Simulation summary

At the r2SCAN meta-GGA level, cubic Mg-Sc-Pt-Cu compound MgScPtCu (No. 216) shows a bulk modulus of 115 GPa.
At the HSEsol level, CoCu4Sn (F-43m) (remark: not the ground state) shows a bulk modulus of 124 GPa.
At the PET-OMAD-S (machine-learned potential) level, tetragonal Al-Cu-Ir compound Al<sub>8</sub>Cu<sub>3</sub>Ir (No. 89) shows a bulk modulus of 111 GPa.
According to DFT (PBEsol), monoclinic calcium zirconium titanium oxide Ca<sub>2</sub>ZrTiO<sub>6</sub> (No. 12) has a bulk modulus of 175 GPa.
According to HSE06 hybrid DFT, hexagonal Sr-Pt-Hg compound SrPt<sub>2</sub>Hg<sub>3</sub> (No. 191) has a bulk modulus of 86 GPa.
According to PET-OMat-S (machine-learned potential), tetragonal calcium zinc gallium silicide CaZn<sub>2</sub>GaSi (No. 107) has a bulk modulus of 62 GPa.
At the DFT (PBEsol) level, tetragonal Ti-Co-Al compound TiCoAl<sub>5</sub> (No. 123) shows a bulk modulus of 121 GPa.
According to DFT (PBEsol), trigonal Ta<sub>4</sub>TiCN<sub>4</sub> (No. 156) has a bulk modulus of 327 GPa.
At the DFT (PBEsol) level, rutile SnO2 (P42/mnm) shows a bulk modulus of 190 GPa. Experiment gives it a bulk modulus of 203 GPa (rutile).
At the DFT (PBEsol) level, orthorhombic V<sub>5</sub>NbC<sub>2</sub>N<sub>4</sub> (No. 38) shows a bulk modulus of 292 GPa.
According to DFT-LDA, NbVMo2 (Fm-3m) has a bulk modulus of 245 GPa.
According to HSE06 hybrid DFT, tetragonal zinc palladium arsenide ZnPd<sub>5</sub>As (No. 123) has a bulk modulus of 159 GPa.
According to DFT-LDA, trigonal Sr<sub>3</sub>S<sub>2</sub>Se (No. 164) has a bulk modulus of 56 GPa.
According to PET-MAD-S 1.6 (machine-learned potential), RbPtH2 (Cmcm) has a bulk modulus of 23 GPa.
At the PET-OMat-S (machine-learned potential) level, HfZr2Ti3Al6 (C2/m) shows a bulk modulus of 104 GPa.
At the DFT (PBEsol) level, rhombohedral LaBiFeAlO<sub>6</sub> (No. 146) (remark: not the ground state) shows a bulk modulus of 164 GPa.
At the DFT (PBEsol) level, orthorhombic SrGa<sub>2</sub>Se<sub>2</sub>Te<sub>2</sub> (No. 66) shows a bulk modulus of 30 GPa.
At the HSEsol level, tetragonal Nb-Rh-Ga compound NbRh<sub>3</sub>Ga<sub>2</sub> (No. 123) shows a bulk modulus of 248 GPa.
According to DFT (PBEsol), monoclinic Cu<sub>2</sub>HgSnSeTe<sub>3</sub> (No. 8) has a bulk modulus of 54 GPa.
According to DFT-LDA, monoclinic Al<sub>4</sub>N<sub>3</sub>P (No. 8) has a bulk modulus of 159 GPa.
At the DFT (PBEsol) level, tetragonal La-Ta-Nb-Ru compound La<sub>2</sub>TaNb<sub>3</sub>Ru<sub>6</sub> (No. 107) shows a bulk modulus of 147 GPa.
At the HSE06 hybrid DFT level, monoclinic Zn-Cu-Ag compound ZnCuAg<sub>4</sub> (No. 12) shows a bulk modulus of 95 GPa.
According to MACE-MPA-0 (machine-learned potential), WV3C4 (Pmm2) has a bulk modulus of 352 GPa.
At the DFT (PBEsol) level, tetragonal yttrium silver sulfide YAgS<sub>2</sub> (No. 113) shows a bulk modulus of 71 GPa.